CuWTi (space group No. 129); r2SCAN meta-GGA; formation enthalpy -0.13 eV per atom
NbTa₅S₄ (space group No. 65); rVV10 (remark: doubtful); mean density of states in a window of roughly ±0.4 eV centred on E_F 0.524 states/eV per atom
GdTlS2 (space group R-3m); HSE06 hybrid DFT; net spin moment 1.75 Bohr magnetons per atom
In₄Sb₃P (space group No. 8), uniaxially strained by +1% along [001]; r2SCAN meta-GGA; strain energy 0.590 meV/atom; uniaxial stress σ (positive in tension) 0.616 GPa
GaInNAs (space group No. 160); MACE-MPA-0 (machine-learned potential); formation enthalpy -0.01 eV per atom
B33 TiNi; GGA-PBEsol (remark: without LO-TO splitting); highest optical phonon frequency at Γ 253 cm^-1
Mo2PtNi (space group Pmmm); r2SCAN+rVV10; volume per atom 14.1 Å³/atom
AlHg₂AuS₄ (space group No. 121); HSE06 hybrid DFT; volumetric mass density 6.699 g/cm3; mean nearest-neighbour distance 2.376 Å; unit cell dimension a 5.762 Å; lattice constant c 11.25 Å; mean Au-site bond distance (CN = 4) 2.540 Å
BaPtGaSn2 (space group Imm2); r2SCAN+SOC; calculated band gap E_g 0.00 eV
SnHfSe₂Te₂ (space group No. 164), uniaxially strained by -3.6% along [0001]; HSE06+D3(BJ); calculated band gap E_g 0.00 eV
CsGaPH (space group P3m1); r2SCAN+D4; orientationally averaged effective hole mass (harmonic average) 0.685 m_e
Te₂Se (space group No. 186); DFT-LDA; calculated band gap E_g 0.17 eV
GaScNa₂S₄ (space group No. 82); PET-OMAD-S (machine-learned potential); elastic modulus C44 13.28 GPa; Poisson's ratio (Voigt–Reuss–Hill average) 0.371; speed of sound (longitudinal, polycrystalline) 3.934 km/s; polycrystalline shear wave velocity 1.784 km/s; Debye temperature Θ_D from the average sound velocity 207.3 K
InCuPtMg (space group No. 216); GGA-PBEsol; formation enthalpy -0.41 eV per atom
Ca4Se2BrCl3 (space group Cm); GGA-PBEsol; Debye temperature Θ_D from the average sound velocity 187.5 K; orientationally averaged effective hole mass (harmonic average) 0.775 m_e
AuLaBaTe₃ (space group No. 63); MACE-MPA-0 (machine-learned potential); lowest zone-center optical phonon frequency (negative if imaginary) 17.58 cm^-1